inverse spinel Al2NiO4 (#74)
functional: r2SCAN+U (on a learned potential's structures, which DFT didn't relax again where its forces were small, with any size correction from that potential's own relaxations)
remark: here with no correction for the supercell's size
lowest energy barrier for long-range migration of interstitial Cu: 0.93 eV

hexagonal BaTiO3 (P63/mmc)
functional: r2SCAN (on a learned potential's structures, which DFT didn't relax again where its forces were small, with any size correction from that potential's own relaxations)
remark: here with no correction for the supercell's size
lowest energy barrier for long-range migration of interstitial Cu: 1.72 eV